First-principles data

boundary diffusion of S along the commensurate (coincidence) Cu(111)/3C-SiC(111) interface, Si termination, commensurate 13:9 interface supercell, rotated 13.9°, SiC strained -1.4%/-1.4% by r²SCAN (remark: this method missed its lab check; an idealized interface; may depend on the cell's width) => E<sub>m</sub> of the S interstitial/interstitialcy along [-101] 1.31 eV, E<sub>m</sub> of the S interstitial/interstitialcy along [1-21] 1.31 eV